## amorphous In-Zn-O with In:Zn = 2:1, O atom (bonded to 4 In at 2.08 to 2.32 Å), defect-free, quenched sample 4
HSE06 on r2SCAN geometries results
remark: such values missed their lab check; a learned potential made the glass
quadrupole coupling C_Q of ¹⁷O: 3.66 MHz

## zinc blende AlN with As on 2.08% of the anion sites, stress-free, Al48N47As cell
r2SCAN+rVV10 results
volume per cation site: 21.17 Å³